DFT results

formula & space group & functional & average DOS within approximately ±0.2 eV of the Fermi level [states/eV per atom] \\
\hline
LaAu3Al2 & P6/mmm & HSE12s & 0.376 \\